La3Pt2Si4 (space group C2/m), neutral Si interstitial, 27-atom cell, from the pure elements by r²SCAN => E$_{form}$ 1.73 eV
C5 Si3 Ti2 (space group Imm2), neutral Si on the Ti site, 50-atom simulation cell, with respect to the elemental phases by GGA-PBEsol (remark: doubtful: the cell isn't fully relaxed) => E$_{form}$ -0.06 eV
Pt3 Se8 Sn1 (space group P$\bar{3}$m1), neutral vacant Pt site (site 2 of 2), 36-atom simulation cell, with respect to the elemental phases by HSE06+D3(BJ) (remark: doubtful: it includes the strain energy of another functional's geometry) => E$_{form}$ 4.28 eV
Zr4SiC2 (space group P21/m), neutral Zr vacancy (16-fold site), 28-atom cell, from the pure elements by HSE (remark: doubtful: it includes the strain energy of another functional's geometry) => E$_{form}$ 4.64 eV
Al1 Pt1 Tc1 Ti1 (space group F$\bar{4}$3m), neutral Ti on the Pt site, 32-atom simulation cell, with respect to the elemental phases by HSE (remark: doubtful: it includes the strain energy of another functional's geometry) => E$_{form}$ 2.75 eV
Cu7 Zn1 (space group Fm$\bar{3}$m), neutral vacant Cu site (next to 10 Cu and 2 Zn), 32-atom supercell, Cu-rich conditions by r²SCAN+D3(BJ)-ATM => E$_{form}$ 1.12 eV
Hf1 Pt12 Sc3 (space group P4/mmm), neutral vacant Pt site (site 1 of 5), 32-atom simulation cell, with respect to the elemental phases by DFT-LDA (remark: doubtful: it includes the strain energy of another functional's geometry) => E$_{form}$ 2.97 eV
H6 K2 Na1 Rh1 (space group P$\bar{3}$m1), neutral vacant H site, 30-atom simulation cell, with respect to the elemental phases by HSE (remark: doubtful: it includes the strain energy of another functional's geometry) => E$_{form}$ 1.36 eV
Ag3 Bi1 Te4 (space group C2/m), neutral vacant Te site (next to 4 Ag and 2 Bi), 24-atom simulation cell, with respect to the elemental phases by DFT-LDA (remark: doubtful: it includes the strain energy of another functional's geometry) => E$_{form}$ 1.46 eV
C2 N3 Nb3 V2 (space group P3m1), neutral vanadium on the Nb site (site 3 of 3), 40-atom simulation cell, with respect to the elemental phases by r²SCAN => E$_{form}$ 0.21 eV
Sr3Pd4Bi2Sb2 (space group P-3m1), neutral Pd vacancy (3-fold site), 44-atom cell, from the pure elements by HSE (remark: doubtful: it includes the strain energy of another functional's geometry) => E$_{form}$ 1.38 eV
Al3 Ga1 N4 (space group P$\bar{4}$m2), neutral vacant Al site (site 2 of 2), 32-atom simulation cell, with respect to the elemental phases by DFT-LDA (remark: doubtful: it includes the strain energy of another functional's geometry) => E$_{form}$ 8.83 eV
As7 Ga4 In3 (space group R3), neutral vacant In site, 28-atom simulation cell, with respect to the elemental phases by vdW-DF2 (remark: doubtful: it includes the strain energy of another functional's geometry) => E$_{form}$ 1.51 eV
Mo2STe3 (space group P-6m2), neutral Mo-on-Te antisite (site 3 of 3), 36-atom cell, from the pure elements by MACE-MPA-0 (machine-learned potential) (remark: doubtful: it includes the strain energy of another functional's geometry) => E$_{form}$ 3.10 eV
O1 Sn2 Ti6 (space group P$\bar{3}$m1), neutral O self-interstitial, 27-atom simulation cell, with respect to the elemental phases by r²SCAN+rVV10 => E$_{form}$ -3.41 eV
Ba3ScTi2O9 (space group P-3m1), neutral N interstitial, 30-atom cell, from the pure elements by MACE-MPA-0 (machine-learned potential) => E$_{form}$ 2.19 eV